DFT results

Q: What does PBE+U give for CaCrO6ReSr (F-43m) (remark: doubtful: it includes the strain energy of another functional's geometry)?
A: The ΔH_mix relative to Sr2CrReO6 (Fm-3m) and Ca2CrReO6 (Fm-3m) is 2.096 meV per atom.